Calculated properties

According to PET-OMat-S+D3(BJ) (machine-learned potential), a sheet of Ga2SeS (R3m) (4 layers) has a cleavage energy of 0.31 J/m2.
At the DFT (LDA) level, a free-standing 2D crystal of S1 Se1 Sn1 (C2/m, monoclinic) (2 monolayers) shows a cleavage energy of 0.20 J/m2.
According to r2SCAN+D3(BJ), a sheet of SnPtS2Se2 (P2/m) (1 layer) has a cleavage energy of 0.34 J/m2.
At the r2SCAN+D3(BJ) level, a free-standing 2D crystal of H1 O2 Sc1 (Cmc21, orthorhombic) (thickness 1 layer) shows a cleavage energy of 0.91 J/m2.
According to DFT (LDA), a free-standing 2D crystal of Ga1 In1 S1 Se1 (P63mc, hexagonal) (thickness 1 layer) has a cleavage energy of 0.16 J/m2.
At the PBE+D3(BJ) level, a free-standing 2D crystal of Re1 S1 Se1 (P-3m1, trigonal) (4 monolayers) shows a cleavage energy of 0.77 J/m2.
According to PBE+D3(BJ), a free-standing 2D crystal of 4H-stannic sulfide (thickness 1 layer) has a cleavage energy of 0.32 J/m2.
At the PBE+D3(BJ) level, a free-standing 2D crystal of Sb2 Se2 Te1 (R3m, rhombohedral) (thickness 1 layer) shows a cleavage energy of 0.46 J/m2.